Calculated properties

According to r2SCAN+rVV10, the orthorhombic InPd₄Sb₃ (010) surface in Imm2 (d_slab = 11.2 Å) has a work function φ of 5.0 eV.